Simulation summary

## low-density amorphous InGaZnO<sub>4</sub> (5.24 g/cm³), Ga atom (bonded to 4 O; 3.79 Å from the defect) at interstitial H (charge -1; as a hydroxyl; nearest metals Zn at 2.7 Å, In at 2.7 Å, Ga at 3.0 Å, Ga at 3.1 Å and In at 3.2 Å)
LAK on r2SCAN geometries results
remark: such values missed their lab check; a learned potential made the glass; metals trap two of the electrons, and in HSE06 such forms are almost never as stable as charge +1; includes a lasting rearrangement of the glass
quadrupole coupling C_Q of ⁷¹Ga: 16.9 MHz